Calculated properties

r2SCAN run on tetragonal TiZn2Al (space group P4/mmm) finished: atomic volume = 14.8 A^3/atom
r2SCAN run on monoclinic Sr2Mg(AsO4)2 (space group P21/c) finished: theoretical bandgap energy = 4.42 eV
r2SCAN+rVV10 run on tetragonal Al2BiAs(110) slab (space group I-42d) finished: specific surface energy = 0.73 J/m^2
r2SCAN run on tetragonal Hg2SnSiP4 (space group I-4), carbon interstitial defect (remark: may include the filling of a band, with the framework broken) finished: binding energy of an extra carbon atom to the host lattice = -3.42 eV
r2SCAN run on hexagonal Ti6ZnGa(10-11) slab (space group P-6m2) finished: specific surface energy = 1.64 J/m^2
r2SCAN run on TiGe2 (space group P6222), (22-43) surface finished: work function Φ = 4.17 eV
r2SCAN run on hexagonal PrHgTl (space group P-62m) (remark: 4f moments left out) finished: magnetic moment = 0.00 Bohr magnetons per atom
a hydrogen-like model (on r2SCAN's band mass) run on orthorhombic Sn3GeO8 (space group Immm), antimony-for-germanium substitution (remark: a hydrogen-like estimate) finished: donor ionization energy = 0.02 eV, deepest defect transition level, from the nearer of the VBM and CBM = 0.02 eV